Simulation summary

| crystal | system | method | average distance from each atom to its closest neighbor [Å] | thickness between the outermost atoms [Å] | distance from a substituted site to the nearest host atom in the film [Å] |
|---|---|---|---|---|---|
| ZnIrLa | (11-20)-oriented film, about 11 Å thick, with Pt for the outermost Ir | PBEsol | 2.658 | 9.011 | 2.455 |